an AgCa2N(001) slab [Cmcm, no. 63] (d_slab = 9.8 Å) was studied in PET-OMAD-S (machine-learned potential), where its surface formation energy equals 0.6 J/m^2.
Within PET-OMat-S (machine-learned potential), an AlFeCu2O4(11-20) slab [P-3m1, no. 164] (d_slab = 5.6 Å) is found to have a surface formation energy of 1.1 J/m^2.